compound  symmetry  system  functional  remark  result
YSi3N5  P212121  interstitial Si  r²SCAN with HSE06 band edges  -  number of unpaired electrons (q = +4) 0.00; number of unpaired electrons (q = +2) 0.00; number of unpaired electrons (q = +1) 1; number of unpaired electrons (q = 0) 0.00; number of unpaired electrons (q = -2) 0.00
(100)-oriented SrCaCoF7 surface  Pnma, #62  outermost layer F, subsurface CaF4, from the bulk band edges  hybrid DFT (HSE06)  -  electron affinity (EA) 5.41 eV
LuCr0.75Ni0.25O3  Pnma, #62  substitutionally disordered alloy  r²SCAN+U  -  atomic volume 10.6 Å^3/atom
La3Ga5SnO14  P321  Si on Ga's site, site 2d at 1/3 2/3 0.47  DD-RSH-CAM  By its imaginary polar vibration the perfect crystal would distort at 0 K, and these numbers are for the undistorted form  donor level (+1/0) above Ev 6.63 eV; donor ionization energy (+1/0) 0.00 eV
ScTaO4  Pnc2, #30  Zr_{Sc}, in the growth that favours it most  r²SCAN with HSE06 band edges  further charges may be stable  formation energy with the Fermi level at midgap -1.54 eV
(100)-oriented Mg3ZnTe4 surface  P-43m, #215  outermost layer half a layer of Mg, subsurface 2 Te, from the bulk band edges  r²SCAN+rVV10  -  electron affinity (EA) 4.57 eV
PdGeS3  C2/m  Sb on Ge's site  r²SCAN+rVV10 with HSE06 band edges  -  ZPL position for hole capture by a center of charge 0 1.28 eV; dFC (hole capture, initial charge state 0) 0.38 eV; average phonon energy for hole capture in charge state 0 21 meV; lower bound on the Huang–Rhys factor S for hole capture in charge state 0 18.2; classical barrier ΔEb for non-radiative hole capture in the 0 charge state 0.53 eV; Eem (radiative h⁺ capture, initial charge 0) 0.90 eV
(010)-oriented Sc3IrZn2 surface  Cmmm, #65  outermost layer Zn, subsurface Sc  DFT (r2SCAN)  -  direction-averaged surface stress (tensile positive) 1.1 N/m